Simulation summary

With r²SCAN+SOC, we obtain for anti-Ruddlesden–Popper Ca4Bi2O (remark: The undoped crystal's own electrons and holes change the coefficient by 10 μV/K or more up to 10¹⁸ per cm³ at 900 K, and the second set's often at heavier doping and lower temperature too. Those values hang on the gap, and on giving electrons and holes the same relaxation time. r2SCAN usually makes a gap too narrow. HSE06 gives these bands a gap of 0.87 eV) a thermoelectric power of the undoped crystal at room temperature with density-of-states scattering of -219 μV/K, a thermoelectric power of the undoped crystal at 600 K with density-of-states scattering of -126 μV/K and a thermoelectric power of the undoped crystal at 900 K with density-of-states scattering of -71 μV/K.